Calculated properties

We ran CHGNet 0.3.0 (machine-learned potential) on Be3Ti (R-3m, #166) and found that its V/N is 10.2 A^3/atom.